compound	system	theory	remark	result
a-InGaZnO (In:Ga:Zn = 1:1:2)	In atom (bonded to 5 O at 2.07 to 2.28 Å), melt-quench model no. 7, without defects	r²SCAN with semicore states	such values missed their lab check, which had only other elements; a learned potential made the glass	quadrupole coupling C_Q of ¹¹⁵In 319 MHz
a-InGaZnO (In:Ga:Zn = 1:4:1)	In atom (bonded to 6 O; 2.76 Å from the defect) at interstitial H (charge +1; as a hydroxyl; nearest metals Ga at 2.2 Å, Zn at 2.4 Å, Ga at 2.7 Å, In at 2.8 Å and In at 2.9 Å)	LAK on r²SCAN geometries	such values missed their lab check, which had only other elements; a learned potential made the glass	quadrupole coupling C_Q of ¹¹⁵In 125 MHz
a-InGaZnO (In:Ga:Zn = 2:1:1)	In atom (bonded to 6 O at 2.08 to 2.33 Å), melt-quench model no. 8, without defects	r²SCAN with semicore states	such values missed their lab check, which had only other elements; a learned potential made the glass; the sign means little, as η is near 1	quadrupole coupling C_Q of ¹¹⁵In 188 MHz
amorphous In-Zn-O with In:Zn = 1:5	In atom (bonded to 5 O; 3.37 Å from the defect) at an O vacancy holding two H (charge +2; as one H on metal and a hydroxyl; the missing O was bonded to 4 Zn; nearest metals Zn at 1.9 Å, Zn at 2.0 Å, Zn at 2.2 Å, Zn at 2.4 Å and Zn at 2.7 Å)	HSE06 on r²SCAN geometries	such values missed their lab check, which had only other elements; a learned potential made the glass	quadrupole coupling C_Q of ¹¹⁵In -172 MHz
amorphous In-Zn-O with In:Zn = 1:1	In atom (bonded to 5 O; to 6 O without the defect; 2.39 Å from the defect) at an O vacancy (charge 0; the missing O was bonded to 4 In; nearest metals In at 1.4 Å, In at 2.0 Å, In at 2.4 Å, In at 2.5 Å and Zn at 3.3 Å)	HSE06 on r²SCAN geometries	such values missed their lab check, which had only other elements; a learned potential made the glass	quadrupole coupling C_Q of ¹¹⁵In -250 MHz
a-InGaZnO (In:Ga:Zn = 3:1:1)	In atom (bonded to 6 O; to 5 O without the defect; 3.76 Å from the defect) at interstitial H (charge -1; as H on metal; nearest metals In at 1.8 Å, In at 2.2 Å, In at 2.8 Å, Ga at 3.6 Å and In at 3.6 Å)	LAK on r²SCAN geometries	such values missed their lab check, which had only other elements; a learned potential made the glass; the structure isn't a minimum in HSE06; usually not the lowest form at this charge; includes a lasting rearrangement of the glass	quadrupole coupling C_Q of ¹¹⁵In -143 MHz
amorphous In-Zn-O with In:Zn = 2:1	In atom (bonded to 5 O; 3.85 Å from the defect) at an O vacancy holding two H (charge +2; as one H on metal and a hydroxyl; the missing O was bonded to 1 In and 2 Zn; nearest metals Zn at 1.7 Å, In at 2.1 Å, Zn at 2.5 Å, In at 3.4 Å and In at 3.5 Å)	LAK on r²SCAN geometries	such values missed their lab check, which had only other elements; a learned potential made the glass	quadrupole coupling C_Q of ¹¹⁵In -192 MHz
amorphous In-Ga-O with In:Ga = 2:1	In atom (bonded to 5 O; 3.87 Å from the defect) at an O vacancy holding two H (charge 0; as two H on metals; the missing O was bonded to 4 In; nearest metals In at 2.2 Å, In at 2.2 Å, In at 2.3 Å, In at 2.4 Å and Ga at 3.7 Å)	HSE06 on r²SCAN geometries	such values missed their lab check, which had only other elements; a learned potential made the glass	quadrupole coupling C_Q of ¹¹⁵In -146 MHz
amorphous In-Ga-O with In:Ga = 1:2	In atom (bonded to 5 O and 1 H; to 6 O without the defect; 2.09 Å from the defect) at interstitial H (charge -1; as H on metal; nearest metals Ga at 1.8 Å, In at 2.1 Å, In at 2.4 Å, In at 3.3 Å and Ga at 3.5 Å)	HSE06 on r²SCAN geometries	such values missed their lab check, which had only other elements; a learned potential made the glass; usually not the lowest form at this charge; includes a lasting rearrangement of the glass	quadrupole coupling C_Q of ¹¹⁵In -244 MHz
a-InGaZnO (In:Ga:Zn = 10:1:1)	In atom (bonded to 6 O; to 5 O without the defect; 3.57 Å from the defect) at an O vacancy (charge 0; the missing O was bonded to 3 In; nearest metals In at 2.1 Å, In at 2.2 Å, In at 2.8 Å, In at 3.6 Å and In at 3.6 Å)	LAK on r²SCAN geometries	such values missed their lab check, which had only other elements; a learned potential made the glass; it may ionize in a larger cell; includes a lasting rearrangement of the glass	quadrupole coupling C_Q of ¹¹⁵In 218 MHz
amorphous In-Ga-O with In:Ga = 1:1	In atom (bonded to 5 O at 2.08 to 2.33 Å), melt-quench model no. 6, without defects	r²SCAN with semicore states	such values missed their lab check, which had only other elements; a learned potential made the glass	quadrupole coupling C_Q of ¹¹⁵In -193 MHz
amorphous In-Zn-O with In:Zn = 1:2	In atom (bonded to 5 O and 1 H; to 6 O without the defect; 1.96 Å from the defect) at an O vacancy holding one H (charge -1; as H on metal; the missing O was bonded to 2 In and 2 Zn; nearest metals Zn at 1.9 Å, In at 2.1 Å, In at 2.3 Å, Zn at 2.7 Å and Zn at 3.2 Å)	LAK on r²SCAN geometries	such values missed their lab check, which had only other elements; a learned potential made the glass; it may ionize in a larger cell; metals trap two of the electrons, and in HSE06 such forms are almost never as stable as charge +1	quadrupole coupling C_Q of ¹¹⁵In -108 MHz
amorphous In-Ga-Zn oxide (In:Ga:Zn = 3:2:1)	In atom (bonded to 6 O; 2.64 Å from the defect) at interstitial H (charge +1; as a hydroxyl; nearest metals Ga at 2.5 Å, In at 2.6 Å, In at 2.8 Å, In at 3.1 Å and In at 3.3 Å)	r2SCAN meta-GGA	such values missed their lab check, which had only other elements; a learned potential made the glass	quadrupole coupling C_Q of ¹¹⁵In -61 MHz; field-gradient asymmetry η 0.66
InGaZnO4 quenched into the amorphous state at 3 K ps⁻¹	In atom (bonded to 6 O; 3.10 Å from the defect) at interstitial H (charge -1; as H on metal; nearest metals In at 1.8 Å, Zn at 2.5 Å, Ga at 2.9 Å, In at 3.1 Å and Ga at 3.1 Å)	LAK on r²SCAN geometries	such values missed their lab check, which had only other elements; a learned potential made the glass; usually not the lowest form at this charge; includes a lasting rearrangement of the glass	quadrupole coupling C_Q of ¹¹⁵In -254 MHz
amorphous In-Zn oxide (In:Zn = 5:1)	In atom (bonded to 5 O; to 6 O without the defect; 2.10 Å from the defect) at an O vacancy (charge 0; the missing O was bonded to 3 In; nearest metals In at 1.6 Å, In at 1.9 Å, In at 2.1 Å, In at 3.6 Å and In at 3.6 Å)	HSE06 on r²SCAN geometries	such values missed their lab check, which had only other elements; a learned potential made the glass	quadrupole coupling C_Q of ¹¹⁵In -269 MHz
a-InGaZnO (In:Ga:Zn = 3:1:2)	In atom (bonded to 5 O; 3.07 Å from the defect) at an O vacancy holding one H (charge -1; as H on metal; the missing O was bonded to 1 In and 3 Zn; nearest metals Zn at 1.7 Å, Zn at 1.9 Å, In at 2.0 Å, Zn at 2.1 Å and Zn at 3.3 Å)	LAK on r²SCAN geometries	such values missed their lab check, which had only other elements; a learned potential made the glass; it may ionize in a larger cell; metals trap two of the electrons, and in HSE06 such forms are almost never as stable as charge +1	quadrupole coupling C_Q of ¹¹⁵In 149 MHz
a-InGaZnO (In:Ga:Zn = 5:1:6)	In atom (bonded to 5 O at 2.00 to 2.39 Å), melt-quench model no. 7, without defects	LAK on r²SCAN geometries	such values missed their lab check, which had only other elements; a learned potential made the glass; the sign means little, as η is near 1	quadrupole coupling C_Q of ¹¹⁵In -393 MHz
a-InGaZnO (In:Ga:Zn = 2:3:1)	In atom (bonded to 6 O; 3.65 Å from the defect) at interstitial H (charge -1; as a hydroxyl; nearest metals Ga at 2.3 Å, Ga at 2.3 Å, Ga at 2.7 Å, In at 2.8 Å and In at 2.9 Å)	HSE06 on r²SCAN geometries	such values missed their lab check, which had only other elements; a learned potential made the glass; metals trap two of the electrons, and in HSE06 such forms are almost never as stable as charge +1	quadrupole coupling C_Q of ¹¹⁵In 200 MHz
a-InGaZnO (In:Ga:Zn = 5:1:3)	In atom (bonded to 6 O; 3.44 Å from the defect) at an O vacancy holding one H (charge -1; as H on metal; the missing O was bonded to 3 In and 1 Zn; nearest metals In at 1.6 Å, In at 2.0 Å, Zn at 2.1 Å, In at 2.7 Å and In at 3.4 Å)	r2SCAN meta-GGA	such values missed their lab check, which had only other elements; a learned potential made the glass; it may ionize in a larger cell; metals trap two of the electrons, and in HSE06 such forms are almost never as stable as charge +1	quadrupole coupling C_Q of ¹¹⁵In -192 MHz; field-gradient asymmetry η 0.52
amorphous In2O3	In atom (bonded to 6 O; 2.85 Å from the defect) at interstitial H (charge -1; as a hydroxyl; nearest metals In at 2.5 Å, In at 2.7 Å, In at 2.8 Å, In at 2.9 Å and In at 2.9 Å)	r2SCAN meta-GGA	such values missed their lab check, which had only other elements; a learned potential made the glass; it may ionize in a larger cell; metals trap two of the electrons, and in HSE06 such forms are almost never as stable as charge +1; includes a lasting rearrangement of the glass; the sign means little, as η is near 1	quadrupole coupling C_Q of ¹¹⁵In 89 MHz; field-gradient asymmetry η 0.97
a-InGaZnO (In:Ga:Zn = 2:1:2)	In atom (bonded to 5 O; 2.25 Å from the defect) at an O vacancy (charge +2; the missing O was bonded to 3 In and 1 Zn; nearest metals Zn at 2.0 Å, In at 2.2 Å, In at 2.6 Å, Zn at 2.8 Å and In at 3.2 Å)	r2SCAN meta-GGA	such values missed their lab check, which had only other elements; a learned potential made the glass	quadrupole coupling C_Q of ¹¹⁵In 215 MHz; field-gradient asymmetry η 0.40
amorphous In-Ga oxide (In:Ga = 1:5)	In atom (bonded to 5 O; 2.50 Å from the defect) at an O vacancy (charge +2; the missing O was bonded to 2 In and 2 Ga; nearest metals Ga at 1.7 Å, Ga at 2.2 Å, In at 2.5 Å, In at 2.9 Å and Ga at 3.1 Å)	HSE06 on r²SCAN geometries	such values missed their lab check, which had only other elements; a learned potential made the glass; includes a lasting rearrangement of the glass	quadrupole coupling C_Q of ¹¹⁵In 190 MHz
amorphous In-Ga-Zn oxide (In:Ga:Zn = 1:2:1)	In atom (bonded to 5 O at 2.08 to 2.19 Å), defect-free, quenched sample 5	LAK on r²SCAN geometries	such values missed their lab check, which had only other elements; a learned potential made the glass	quadrupole coupling C_Q of ¹¹⁵In 270 MHz
amorphous In-Ga-O with In:Ga = 3:1	In atom (bonded to 6 O; 3.90 Å from the defect) at interstitial H (charge +1; as a hydroxyl; nearest metals In at 2.7 Å, In at 2.7 Å, In at 2.8 Å, Ga at 3.1 Å and In at 3.5 Å)	LAK on r²SCAN geometries	such values missed their lab check, which had only other elements; a learned potential made the glass	quadrupole coupling C_Q of ¹¹⁵In -211 MHz
a-InGaZnO (In:Ga:Zn = 4:1:1)	In atom (bonded to 6 O; 2.98 Å from the defect) at interstitial H (charge +1; as a hydroxyl; nearest metals In at 2.5 Å, In at 2.5 Å, In at 2.8 Å, In at 3.0 Å and In at 3.3 Å)	LAK on r²SCAN geometries	such values missed their lab check, which had only other elements; a learned potential made the glass	quadrupole coupling C_Q of ¹¹⁵In 125 MHz